Simulation summary

Within transition-state theory on r²SCAN+rVV10, the reaction HfCp(NMe2)3 → Hf(C5H5)(NMe2)2* + NMe2* (HfCp(NMe2)3 = (cyclopentadienyl)tris(dimethylamido)hafnium) on hydroxylated monoclinic HfO2(-111), with 2.3 terminal OH and 2.3 bridging OH per nm² (1.31 nm² cell, gas at 10 Pa) (remark: this method missed its lab check on sticking probabilities; with estimated vibrations) is found to have a log10 of the pre-exponential factor for the reaction from the adsorbed state in s⁻¹ at 250 °C of 13.2 and a decadic logarithm of the rate coefficient in s⁻¹ for reaction out of the adsorbed state at 250 °C of 8.7.